DFT results

a free-standing (001) film of 6 cation layers cut from polar orthorhombic (Pca21) Hf0.5Zr0.5O2, polar axis c, Hf and Zr in alternate planes, at -1.5% biaxial strain, with 1 × (OH⁻ added on the positive face and H⁺ added on the negative face) per 26 Å² cell / r²SCAN+rVV10 (remark: not checked against measurements) / mean cation Bader charge Q$_B$ in cation layer 1 from the positively polarised surface 2.63 e / mean cation Bader charge Q$_B$ in cation layer 2 from the positively polarised surface 2.67 e / mean cation Bader charge Q$_B$ in cation layer 3 from the positively polarised surface 2.67 e / mean cation Bader charge Q$_B$ in cation layer 4 from the positively polarised surface 2.67 e / mean cation Bader charge Q$_B$ in cation layer 5 from the positively polarised surface 2.67 e / mean cation Bader charge Q$_B$ in cation layer 6 from the positively polarised surface 2.62 e
slab model of the orthorhombic Pbcn HfO$_2$ (010) surface (free-standing, 4 cation layers), indexed on a 4.9 × 5.7 × 5.2 Å cell, bare / r²SCAN+rVV10 (remark: not checked against measurements) / average cation Bader charge in cation layer 1 from the surface (averaged over both surfaces) 2.59 e / average cation Bader charge in cation layer 2 from the surface (averaged over both surfaces) 2.66 e
substrate-free ZrO$_2$ film 5 cation layers thick, cut parallel to the (111) plane of the monoclinic P21/c crystal, in-plane lattice relaxed, with areas as cut, bare / r²SCAN+rVV10 (remark: not checked against measurements) / average cation Bader charge in cation layer 1 from the surface (averaged over both surfaces) 2.63 e / average cation Bader charge in cation layer 2 from the surface (averaged over both surfaces) 2.67 e / average cation Bader charge in cation layer 3 from the surface (averaged over both surfaces) 2.67 e
unsupported (110) nanosheet of 5 cation layers taken from cubic rock-salt GaN (Fm-3m), bare / r²SCAN+rVV10 (remark: not checked against measurements; it may have no barrier to the lower form; only metastable) / average cation Bader charge in cation layer 1 from the surface (averaged over both surfaces) 1.42 e / average cation Bader charge in cation layer 2 from the surface (averaged over both surfaces) 1.70 e / average cation Bader charge in cation layer 3 from the surface (averaged over both surfaces) 1.72 e